DFT results

When the surface step RhF6* + H* → RhF5* + HF* on an Rh(111) slab carrying 9.9 preadsorbed H atoms per nm² (supercell area of 1.01 nm²) is calculated with harmonic transition-state theory on r2SCAN+rVV10//rev-vdW-DF2 (remark: the same calculation in rev-vdW-DF2 missed its lab check on clean surfaces' barriers; the energy of spin polarization is rev-vdW-DF2's; the barrier may be too low, as DFT didn't follow the whole path; DFT didn't follow the whole path; the slab's lower magnetic state isn't used; may be too fast, as any rise to the separated fragments isn't counted), the log10 of the forward rate constant in site⁻¹ s⁻¹ at 200 °C and unit coverages is 3.7, the log10 of the forward rate constant in site⁻¹ s⁻¹ at 300 °C and unit coverages is 5.4 and the log10 of the forward rate constant in site⁻¹ s⁻¹ at 400 °C and unit coverages is 6.6.